With PBEsol+D3(BJ), we obtain for Mg₂HgZnTe₄ [R3m] a calculated minimum direct band gap of 0.619 eV.

Calculations on Ag₃TeSe₃Br [R3m] with PET-OMat-S (machine-learned potential) yield a ΔE_f of -0.18 eV/atom.

Calculations on CuAl₃P₂S₂ [P4̄m2] with r²SCAN yield a ΔE_f of -0.85 eV/atom.

With rVV10, we obtain for Ti₂Se₃ [R3̄m] (uniaxial strain ε = +1% along [112̄0]) an average volume per atom of 21.3 Å3/atom.

With mBEEF, we obtain for YFe4Cu3O12 [Im-3] (spins parallel) a net spin moment of 0.62 μ_B/atom.

With MACE-MPA-0 (machine-learned potential), we obtain for RuPtAl [Cmcm] a B_0 of 226 GPa.

With optPBE-vdW, we obtain for ZnAlSbSe [R3m] a ΔE_f of -0.46 eV/atom.

Calculations on Y₅TiZn₆ [Immm] with HSE06 yield a ΔE_f of -0.30 eV/atom.

Calculations on tetragonal TiIr with LDA yield a mean density of states in a window of roughly ±0.2 eV centred on E_F of 1.019 states/eV per atom and an avg. Fermi velocity v_F of 4.195 10⁵ m/s.

Calculations on Co₂In₃ [P3̄m1] with GAM yield an average volume per atom of 18.8 Å3/atom.

Calculations on SiNH₆F [R3m] with HSE06+BSE yield a lowest direct exciton binding energy of 1.250 eV, an E_opt (first bright exciton) of 5.628 eV and a n(589 nm) with excitonic effects of 1.636.

Calculations on Ti₂Co [I4/mmm] (uniaxial strain ∥ [110]: +2.4%, transverse dimensions constant) with LDA (VWN) yield a net spin moment of 0.00 μ_B/atom.

Calculations on NiPd₂Fe [P4/mmm] ((001)-plane biaxial strain: +2%, cell clamped out of plane) with PBEsol yield an avg. NN distance r_NN of 2.645 Å, a smallest first-neighbour distance of iron of 2.645 Å and a maximum first-shell Fe–neighbour separation r_max of 2.722 Å.

With HSE06, we obtain for Rh₆CoNiAl₈ [I4/mmm] (biaxially strained by +3% in the (001) plane) a mean density of states in a window of roughly ±0.4 eV centred on E_F of 0.253 states/eV per atom, a strain energy of 28.17 meV/atom and a mean in-plane stress σ_∥ (positive = tensile) of 11.22 GPa.

Calculations on Ga3B3As4Bi2 [P3m1] with PBEsol yield an average volume per atom of 20.4 Å3/atom.

Calculations on Pd₆Se [R3̄m] with r²SCAN yield a R(589 nm) of 64.75 %, a n at 589 nm of 2.337, an imaginary refractive index (589 nm) of 3.922, a n at 193 nm of 1.414 and an imaginary refractive index (193 nm) of 1.746.